{"compound": "Bi25O24Cl27", "space_group": "Pm, #6", "system": "spin-restricted", "method": "r2SCAN+rVV10", "ρ [g/cm³]": 6.65, "cohesive energy [eV atom⁻¹]": 3.68}